Calculated properties

With DFT (LDA), we obtain for MgIr2N6 (Cmmm) (on the lattice of MgIr2O6) a calculated band gap of 0.0 eV.
Calculations on monoclinic Cd5HgS3TeSe2 (Cm, No. 8) (-1.6% (001) biaxial strain) with DFT-r2SCAN yield a calculated band gap of 0.6 eV.
With rev-vdW-DF2, we obtain for Hf2ZrSe4Te2 (Cm) (at 6 GPa) a calculated band gap of 0.0 eV.
Calculations on monoclinic In6PBi2Sb3 (Cm, No. 8) with MS1 yield a calculated band gap of 0.0 eV.
Calculations on Ta5AgIn4 (P4/mmm) (on the lattice of Hf5AgIn4) with SOGGA yield a calculated band gap of 0.0 eV.
With DD-PBE0, we obtain for tetragonal Ba2STe (P4/nmm, No. 129) a calculated band gap of 2.8 eV.
Calculations on Sc3PS2 (C2/c) with rMS-RPBEl yield a calculated band gap of 0.0 eV.
With MN15, we obtain for monoclinic Cd5ZnS2Te4 (Cm, No. 8) (+1.5% (001) biaxial strain) a calculated band gap of 2.2 eV.
Calculations on triclinic C12H12F12 (P-1, No. 2) with DSH yield a calculated band gap of 11.1 eV.
Calculations on tetragonal YTaGe (P4/nmm, No. 129) with BEEF-vdW yield a calculated band gap of 0.0 eV.
Calculations on chalcopyrite copper gallium selenide (I-42d, No. 122) (+0.8% (110) biaxial strain) with SCAN yield a calculated band gap of 0.4 eV. In experiments on unstrained CuGaSe2 (I-42d), the band gap is 1.63 eV.
With HSE06+D3, we obtain for rhombohedral Bi3InS6 (R3m, No. 160) a calculated band gap of 1.6 eV.
Calculations on orthorhombic RbNa2P (Pmmn, No. 59) with SCAN+rVV10 yield a calculated band gap of 0.6 eV.
Calculations on monoclinic C18H8N4Te2 (C2/m, No. 12) (-1% (001) biaxial strain) with HSE06+D3(BJ) yield a calculated band gap of 0.0 eV.
With r2SCAN+rVV10, we obtain for monoclinic Mn7Fe2O6 (C2/m, No. 12) a calculated band gap of 0.0 eV.
Calculations on rhombohedral PtPbH6 (R-3m, No. 166) with DFT-PBEsol yield a calculated band gap of 2.8 eV.